First-principles data

formula  system  theory  ¹⁷O A_iso [MHz]  axial component of the ¹⁷O hyperfine tensor, (A∥ − A_iso)/2 [MHz]  ¹⁷O C_Q [MHz]  asymmetry parameter η  spin-up minus spin-down electron count in the atom's Voronoi cell [electrons]  N_s↑ − N_s↓ in the atom's PAW sphere [electrons]
low quartz (silica)  F_O–V_O, charge 0, spin 1/2, about C1 symmetry, nucleus: O with 2 Si at 1.61 Å, 3.47 Å from the atom with the most spin  HSE06 hybrid DFT  -11.3  -2.94  -5.56  0.19  0.036  0.001